Simulation summary

## monoclinic hafnia, Ir interstitial (Irᵢ), total spin moment of 1 μB in the 0 charge state and 0 μB in the -1 charge state, with a metastable structure in the -1 charge state
HISS results
remark: one charge is never the lowest (negative U); the host also self-traps holes; such values missed their lab check
vertical emission energy if radiative (hole capture at charge -1): 3.39 eV
vertical photoionization energy (hole release from charge 0): 6.28 eV